Computed values

P42/nmc-phase Hf₀.₅Zr₀.₅O₂ with 6.25% Al and 6.25% Y cation substitution, compensated by vacancies on 3.12% of the O sites, unstressed, disorder represented by a single Hf₁₄Zr₁₄Al₂Y₂O₆₂ quasirandom cell by r2SCAN+rVV10 (remark: the tetragonal cell is distorted, and is tetragonal only on average) -> average Born effective charge of Al 3.14 e, average Born effective charge of Hf 5.16 e, average Born effective charge of Zr 5.30 e, average Born effective charge of Y 3.97 e, average Born effective charge of O -2.59 e
wurtzite AlN with Ca on 12.5% of the cation sites and Hf on 12.5% of the cation sites, stress-free, one quasi-random Al36Ca6Hf6N48 cell by r2SCAN+rVV10 -> (Z*_11 + Z*_22)/2 of Al, mean, with axis 3 along c 2.61 e, mean Born dynamical charge of Al along [0001] or [001] (c axis) 2.73 e, (Z*_11 + Z*_22)/2 of Hf, mean, with axis 3 along c 3.50 e, mean Born dynamical charge of Hf along [0001] or [001] (c axis) 3.92 e, (Z*_11 + Z*_22)/2 of Ca, mean, with axis 3 along c 2.13 e, mean Born dynamical charge of Ca along [0001] or [001] (c axis) 2.21 e
wurtzite AlN co-doped with Ga (16.7% of cation sites) and La (16.7% of cation sites), unstressed, disorder represented by a single Al₃₂Ga₈La₈N₄₈ quasirandom cell by r2SCAN+rVV10 -> (Z*_11 + Z*_22)/2 of Al, mean, with axis 3 along c 2.62 e, mean Born dynamical charge of Al along [0001] or [001] (c axis) 2.73 e, (Z*_11 + Z*_22)/2 of Ga, mean, with axis 3 along c 2.63 e, mean Born dynamical charge of Ga along [0001] or [001] (c axis) 2.75 e, (Z*_11 + Z*_22)/2 of La, mean, with axis 3 along c 3.87 e, mean Born dynamical charge of La along [0001] or [001] (c axis) 3.89 e
wurtzite AlN co-doped with Mg (16.7% of cation sites) and Si (16.7% of cation sites), (0001)-oriented film at +1% biaxial strain, single Al₃₂Mg₈Si₈N₄₈ special quasirandom structure by r2SCAN+rVV10 -> (Z*_11 + Z*_22)/2 of Al, mean, with axis 3 along c 2.56 e, mean Born dynamical charge of Al along [0001] or [001] (c axis) 2.71 e, (Z*_11 + Z*_22)/2 of Mg, mean, with axis 3 along c 1.83 e, mean Born dynamical charge of Mg along [0001] or [001] (c axis) 1.99 e, (Z*_11 + Z*_22)/2 of Si, mean, with axis 3 along c 3.10 e, mean Born dynamical charge of Si along [0001] or [001] (c axis) 3.16 e